Simulation summary

## Ta2NbN3 (Amm2), (010) surface, 8.8 Å film
DFT-r2SCAN results
density of states within about 0.2 eV of the Fermi level: 0.482 states/eV per atom

## Fe3Al (Fm-3m), (110) surface, 8.1 Å film
DFT-PBE results
density of states within about 0.2 eV of the Fermi level: 1.003 states/eV per atom
spin polarisation near the Fermi level: -42.52 %
largest spin moment on one atom: 2.461 μB